DFT results

famatinite-type AsCu3Se4 | r²SCAN+rVV10 | density ρ: 5.72 g/cm^3 | energy above the convex hull of competing phases: -17 meV per atom | cohesive energy: 3.46 eV atom⁻¹ | electronic density of states at the Fermi level N(E_F): 0.22 per eV per atom [measured: density = 5.61 g/cm³]
Li4SbS2Br3 (space group C2/m) | r²SCAN+D4 | density ρ: 3.61 g/cm^3 | energy above the convex hull of competing phases: 30 meV per atom
rhombohedral HgNiO2 (space group R-3m) | r²SCAN+U | density ρ: 9.34 g/cm^3 | energy above the convex hull of competing phases: 12 meV per atom
hexagonal As2Lu2Ni (space group P63/mmc) | r2SCAN | density ρ: 9.58 g/cm^3 | energy above the convex hull of competing phases: 36 meV per atom | cohesive energy: 5.13 eV atom⁻¹ | electronic density of states at the Fermi level N(E_F): 0.21 per eV per atom
monoclinic AgF4Li (space group P21/c) | r2SCAN | density ρ: 4.27 g/cm^3 | energy above the convex hull of competing phases: 8 meV per atom | cohesive energy: 3.21 eV atom⁻¹
orthorhombic NbPV (space group Pnma) | r2SCAN | density ρ: 6.94 g/cm^3 | energy above the convex hull of competing phases: -89 meV per atom | cohesive energy: 5.82 eV atom⁻¹ | electronic density of states at the Fermi level N(E_F): 0.60 per eV per atom
cubic La4Pb3 (space group I-43d) | PBE | density ρ: 7.96 g/cm^3 | energy above the convex hull of competing phases: -18 meV per atom | cohesive energy: 4.31 eV atom⁻¹ | electronic density of states at the Fermi level N(E_F): 0.10 per eV per atom
tetragonal CdCl4Na2 (space group I-42d) | r2SCAN | density ρ: 2.78 g/cm^3 | energy above the convex hull of competing phases: 38 meV per atom | cohesive energy: 2.96 eV atom⁻¹
rhombohedral CrO3V (space group R-3) | r²SCAN+rVV10 | density ρ: 5.16 g/cm^3
tetragonal BeGeTi (space group P4/nmm) | r2SCAN | density ρ: 5.38 g/cm^3 | cohesive energy: 4.54 eV atom⁻¹ | electronic density of states at the Fermi level N(E_F): 0.31 per eV per atom
orthorhombic BRu (space group Cmcm) | r2SCAN | density ρ: 9.62 g/cm^3 | cohesive energy: 6.50 eV atom⁻¹ | electronic density of states at the Fermi level N(E_F): 0.52 per eV per atom
monoclinic HfMoO5 (space group C2/c) | PBE | density ρ: 4.76 g/cm^3 | energy above the convex hull of competing phases: 75 meV per atom | cohesive energy: 6.61 eV atom⁻¹